Simulation summary

| Crystal | Space group | Functional | E_f [eV per atom] |
|---|---|---|---|
| orthorhombic perovskite terbium scandate | - | BLYP | -3.67 |
| HoPt3 | Pm-3m | rev-vdW-DF2 | -1.08 |